Cd(001) surface in I4/mmm, No. 139, t_film = 4.3 Å by r2SCAN => specific surface energy 0.78 J/m2 [experiment: Cd (phase not stated): mean surface energy = 0.675 J/m² (563 to 573 K)]
body-centered tetragonal In(110) surface, t_film = 17.1 Å by PBE => specific surface energy 0.34 J/m2 [experiment: In (I4/mmm): mean surface energy = 0.63 J/m² (generally measured just below melting point)]
Sc2O3 in C2/m, (100) surface, 22.6 Å film by PBE (remark: doubtful: it includes the strain energy of another functional's geometry) => specific surface energy 1.01 J/m2
C11b Ti2Pd(110) surface, t_film = 8.8 Å by PBE => specific surface energy 1.92 J/m2
Zn6TeS2Se3(100) surface in C2, No. 5, t_film = 17.9 Å by PBEsol => specific surface energy 0.46 J/m2
PtSTe in P3m1, (11-20) surface, 5.8 Å film by PET-MAD-S 1.6 (machine-learned potential) => specific surface energy 0.89 J/m2
TiVSi4(010) surface in Amm2, No. 38, t_film = 7.0 Å by BLYP (remark: doubtful: it includes the strain energy of another functional's geometry) => specific surface energy 1.20 J/m2
PtNiAl2(110) surface in Pmmm, No. 47, t_film = 4.2 Å by LDA (VWN) (remark: doubtful: it includes the strain energy of another functional's geometry) => specific surface energy 1.69 J/m2